At the PBE level, HfWSe5 (I4mm) shows a N(E) within ~0.2 eV of E_F of 0.588 states/eV per atom. At the RPBE level, Bi1 O2 Sb1 Te2 (Cmmm) shows a N(E) within ~0.2 eV of E_F of 0.363 states/eV per atom. According to LDA, Ge1 Sn1 (Pmna) (+0.5% biaxial strain in the (001) plane) has a N(E) within ~0.2 eV of E_F of 0.110 states/eV per atom. At the PBE level, Ge1 Ni1 Pt1 (P3m1) shows a N(E) within ~0.2 eV of E_F of 0.469 states/eV per atom, a polarization-averaged intraband plasma energy of 4.945 eV, an intraband plasma energy for polarisation parallel to the basal plane of 5.154 eV, a free-carrier plasma energy in the c direction of 4.500 eV, a ρ × λ (directional average) of 11.67 10⁻¹⁶ Ω m² and a basal-plane ρλ of 11.46 10⁻¹⁶ Ω m².